When a (20$\bar{1}$)-oriented surface of MoGeAs [C2/m] is calculated with r²SCAN, the r²SCAN ΔE$_{ads}$(H) is -0.37 eV, the r²SCAN ΔE$_{ads}$(N) is 0.13 eV and the r2SCAN adsorption energy of H relative to that of N is -0.501 eV.